Calculated properties

HISS + transition-state theory with a kT/h prefactor predicts that HfO$_{2}$/GaN(0001) interface with a nearby nitrogen vacancy (6.2 Å into the GaN from interface 2, the N face, (000-1), of GaN against HfO2, total charge +2, reaction: H in the N vacancy → the vacancy + H on a nearby anion) (remark: one path at one site in one model; an end point may not be fully relaxed; a higher saddle may be missing; not checked against measurements) has a log10 of the zero-point-corrected forward rate per second (at 125 °C) of -18.7 and a log10 of the zero-point-corrected forward rate per second (at 400 °C) of -5.5.
PBE0-D3(BJ)/SMD//B3LYP-D4 gives H$_{3}$O⁺-assisted cleavage of the Si–Ge bond by HF in water for the Si(GeH$_{3}$)$_{2}$(OH)-GeH$_{3}$ cluster model of SiGe (extra explicit H2O: 3, etchant: 1 mol/L, preassociated, mechanism: associative, path: alternative to lowest found) (remark: this method missed its lab check; ωB97M-V's barriers for Ge and SiGe are far above those from measured etch rates) a Gibbs energy barrier at 25 °C (largest rise from the reactants or any minimum reached first) of 110.5 kJ/mol.
rev-vdW-DF2 predicts that RhCl(PF3)2* → Rh(PF3)2* + Cl* on Rh(211) precovered with 7.3 CO/nm² (lateral cell area: 1.78 nm²) (remark: this method missed its lab check on clean surfaces' barriers; the clean surface's value is doubtful) has an energy of the transition state less that on the clean surface, both relative to the gas of 1.16 eV.
rev-vdW-DF2 predicts that Sc_Co in CoSi(100) (Co/Si-terminated, site depth 0.9 Å) (Sc moves off-site on relaxation) (remark: this method missed its lab check on pure metals) has a segregation energy (from the like site 4.3 Å deep, negative if this site is favored) of -2.42 eV.
r2SCAN+rVV10 gives Si2Cl6 adsorbed on hydroxylated monoclinic HfO2(001), with 7.6 bridging OH per nm² (coverage 0.95 per nm², intact) (remark: partly dissociated, with a bond stretched by over 18%) a deformation energy of the surface of 1.42 eV, a deformation energy of the adsorbate of 2.97 eV, an interaction energy of the deformed adsorbate and surface of -6.56 eV and a nonlocal dispersion term of the adsorption energy of -0.80 eV.
TASK on r2SCAN geometries predicts that anatase TiO$_{2}$ (I41/amd) doped with Ta on 3.12% of the Ti sites (9.1×10²⁰ cm⁻³) (periodically repeated neutral dopants, lattice constants fixed at the undoped r2SCAN values, no SOC) (remark: the same calculation in HSE06 missed its lab check) has an optical effective mass (undoped host with as many electrons in rigid bands) of 0.911 m_e and a unscreened plasma energy (undoped host with as many electrons in rigid bands) of 1.18 eV.
HSE06 on r2SCAN+rVV10 geometries predicts that wurtzite GaN with Be on 25% of the cation sites and Ge on 25% of the cation sites (stress-free, one quasi-random Ga24Be12Ge12N48 cell, lowest unconstrained path found for polarization reversal in 48 formula units) (remark: not checked against measurements) has a switching barrier of 93.8 meV per formula unit.
PBEsol ΔSCF on HSE06 geometries gives an Al atom (bonded to 3 N at 1.88 to 1.90 Å; 1.9 Å from the defect's centre; 3.6 Å into the Al0.25Ga0.75N from the interface at the N face (000-1) of GaN) at an N vacancy (charge 0; spin moment 1 μB; 4.1 Å into the Al0.25Ga0.75N from the interface at the N face (000-1) of GaN) in a stack of pseudomorphic Al0.25Ga0.75N on GaN(0001) (remark: atoms' shifts narrowly missed their lab check; one small model of the interface; the alloy is an ordered stand-in; the mean of any spin-split line; includes a move of the unpaired electrons, which photoemission may not show; the frozen core made Al's shifts 12% off in test molecules) a core-level Al 2p binding-energy shift (relative to the mean line inside the Al0.25Ga0.75N without the defect) of 0.03 eV.